Compound	Case	Functional	Remark	Result
a bilayer of H-WSTe (Te-W-S from the bottom) on MoSe2 in AbA CaC stacking	sites lettered from the bottom, anions in capitals, strained to a common lattice	rev-vdW-DF2	not checked against measurements; sensitive to the choice of valence shells	energy relative to AbA BcB stacking -9.82 meV per unit cell; interlayer spacing between the facing atomic planes 3.326 Å
0°-aligned MoS2/MoS2 bilayer with both layers on AbA sites	at +4% biaxial strain, sites lettered from the bottom, anions in capitals	HSE06-D3(BJ) on r2SCAN+rVV10 geometries	not checked against measurements; sensitive to the layer spacing, which this method didn't relax	energy relative to AbA BcB stacking 126.35 meV per unit cell
parallel bilayer of H-MoTe2 in AbA AbA stacking	at +1% biaxial strain, sites lettered from the bottom, anions in capitals	r2SCAN+rVV10	not checked against measurements	energy relative to AbA BcB stacking 86.51 meV per unit cell; interlayer spacing between the facing atomic planes 4.269 Å
parallel WS2 bilayer at 50% of the in-plane displacement from AbA BcB to AbA CaC	at -4% biaxial strain, sites lettered from the bottom, anions in capitals	HSE06-D3(BJ) on r2SCAN+rVV10 geometries	not checked against measurements; sensitive to the layer spacing, which this method didn't relax	energy relative to AbA BcB stacking 23.19 meV per unit cell
a parallel bilayer of WSe2 midway between AbA BcB and AbA CaC stacking	at +2% biaxial strain, sites lettered from the bottom, anions in capitals	HSE06-D3(BJ) on r2SCAN+rVV10 geometries	not checked against measurements; sensitive to the layer spacing, which this method didn't relax	energy relative to AbA BcB stacking 30.11 meV per unit cell